Calculated properties

We ran HSE06+BSE on LiNa2CuO2 [I4/mmm, tetragonal] and found that its binding energy of the lowest direct exciton is 1.425 eV and its energy of the lowest bright exciton is 2.922 eV.
When SrCuGe [P63/mmc] (+0.8% biaxial strain in the (11-20) plane) is calculated with DFT (r2SCAN), the lattice constant a is 4.184 Å, the lattice constant c is 9.415 Å, the density is 5.244 g/cm³, the mean distance to the nearest neighbour is 2.722 Å, the shortest distance from Ge to its first shell of neighbours is 2.404 Å and the longest distance from Ge to its first shell of neighbours is 2.413 Å.
We ran PBEsol on HSE06 bands + SOC on h-magnesium monoxide [P6_3/mmc, hexagonal] and found that its electron mobility at 300 K (mean over directions) is 261.2 cm²/(V s), its electron mobility at 300 K (in the basal plane) is 275.7 cm²/(V s), its electron mobility at 300 K (along c) is 232.2 cm²/(V s), its electron mobility at 300 K (in the strained plane, on average) is 253.9 cm²/(V s) and its electron mobility at 300 K (normal to the strained plane) is 275.7 cm²/(V s). In the lab, MgO (Fm-3m) shows an electron mobility of 10 cm²/(V s). In the lab, MgO (rocksalt, Fm-3m) shows an electron mobility of 10 cm²/(V s) (300 K, Hall mobility).
When Ta2PtAl3 [P6_3/mmc, hexagonal] is calculated with hybrid DFT (HSE06), the formation energy is -0.7 eV/atom.
We ran DFT-LDA on NaCuC2 [P4/mmm] (remark: without LO-TO splitting) and found that its highest zone-center phonon frequency is 2016 cm-1.
We ran DFT (r2SCAN) on Ca2ZnRu2 [C2/m, monoclinic] and found that its lattice constant a is 6.653 Å, its lattice constant b is 9.329 Å, its lattice constant c is 4.519 Å, its density is 5.606 g/cm³, its mean distance to the nearest neighbour is 2.681 Å and its mean distance from Ru to its 10 nearest neighbours is 2.882 Å.
When Sn2PbSiO8 [C2/m, monoclinic] is calculated with DD-r2SCANH, the calculated band gap is 2.8 eV.
We ran hybrid DFT (HSE06) on ordered SnCl1.5Br0.5 [Cmcm, orthorhombic] and found that its calculated smallest direct gap is 3.574 eV.